Simulation summary

The (001) surface of Fe2CoPd [Cmcm] (8.1 Å film) was studied in PBEsol, where its average nearest-neighbor distance ⟨d_NN⟩ equals 2.426 Å, its distance between the top and bottom atomic planes of the slab equals 6.241 Å and its shortest interatomic distance equals 2.356 Å. Within r2SCAN, a (111) slab of fcc scandium (5.4 Å film) is found to have an average nearest-neighbor distance ⟨d_NN⟩ of 3.077 Å, a distance between the top and bottom atomic planes of the slab of 2.422 Å and a shortest interatomic distance of 3.077 Å. A (11-20) slab of MoSiC2 [R3m] (7.8 Å film) was studied in PBE, where its average nearest-neighbor distance ⟨d_NN⟩ equals 1.895 Å, its distance between the top and bottom atomic planes of the slab equals 6.488 Å and its shortest interatomic distance equals 1.813 Å. A (001) slab of tin disulfide (SnS2) [Fd-3m] (10.5 Å film) was studied in PBE, where its average nearest-neighbor distance ⟨d_NN⟩ equals 2.548 Å, its distance between the top and bottom atomic planes of the slab equals 8.404 Å and its shortest interatomic distance equals 2.489 Å.